{"formula": "AgBiO2", "sg": "P21/m", "xc": "the RPA on parting layers (on PBEsol's orbitals, with r2SCAN+D4's spacing and relaxation)", "exfoliation energy by the RPA [meV/Å²]": 29.5}
{"formula": "Sn3SrSe4", "sg": "Cmmm", "xc": "r2SCAN+rVV10", "volume [Å³/atom]": 28.1}
{"formula": "Hg4AgSe5", "sg": "R3m", "xc": "r²SCAN", "formation energy [eV/atom]": -0.18}
{"formula": "Ta32Ca7NaO88", "sg": "P312", "xc": "r²SCAN", "formation energy [eV/atom]": -3.17}
{"formula": "ordered Cd0.0625Zn1.9375OSe (310)", "sg": "C2", "xc": "r²SCAN", "surface energy [J/m2]": 0.63}
{"formula": "CrNbO4", "sg": "Pbcn", "xc": "r²SCAN", "net magnetic moment [μB/atom]": 0.00}
{"formula": "InAg5Y12 (111)", "sg": "Immm", "xc": "r²SCAN", "surface energy [J/m2]": 1.08}
{"formula": "Cd2ZnO3", "sg": "Imm2", "case": "(010) surface", "xc": "r²SCAN", "surface energy [J/m2]": 1.00}
{"formula": "Ir2Mn", "sg": "Cm", "xc": "r²SCAN", "net magnetic moment [μB/atom]": 0.00}
{"formula": "rhombohedral C60 polymer (carbon)", "case": "substitutional Se dopant (Se_C)", "xc": "r2SCAN+rVV10, against HSE06's band edges", "defect's donor level, below the conduction-band bottom [eV]": 0.61, "defect's deepest level, from the nearer band edge [eV]": 0.61}
{"formula": "B19 IrMo", "sg": "Pmma", "case": "single magnesium impurity atom", "xc": "r²SCAN", "heat of solution of Mg on Mo's site [eV]": 0.67, "heat of solution of Mg on Mo's site at saturation [eV]": 1.08, "change of volume by one atom of Mg on Mo's site [Å³]": 1.2}
{"formula": "Cu3PS4 (copper thiophosphate)", "sg": "Pmn21", "xc": "HSE", "calculated least direct gap [eV]": 2.37}